α-quartz GeO2 (P3121) was studied in vdW-DF3-opt2, where its calculated band gap equals 3.46 eV. Experiment gives it a band gap of 6.6 eV (hexagonal, quartz type).
Co₂Mg₃Y (#191) was studied in r2SCAN, where its magnetization M equals 0.53 μB/atom.
Within PET-OMat-S (machine-learned potential), AlMgY₂ (#123) is found to have a V/N of 25.3 Å3/atom.
NpH₃ (neptunium trihydride) (#164) was studied in AM05+SOC, where its calculated band gap equals 0.00 eV.
hexagonal WO3 (P6/mmm) (+2% biaxial strain in the (11-20) plane, other dimensions held) was studied in r2SCAN (remark: doubtful), where its hole eff. mass (directional harmonic avg.) equals 1.917 m₀.
Co₂GeMg₂ (#127) was studied in PBEsol, where its lattice parameter along the a axis equals 5.882 Å, its c equals 4.195 Å, its density equals 5.471 g cm⁻³ and its nearest-neighbor distance averaged over all atoms equals 2.424 Å.
Cr₄Mg (#87) was studied in PET-OMat-S (machine-learned potential), where its formation energy equals 0.33 eV/atom.
Li2YScTe4 (Cmmm) was studied in SevenNet-l3i5 (machine-learned potential), where its V/N equals 27.1 Å3/atom.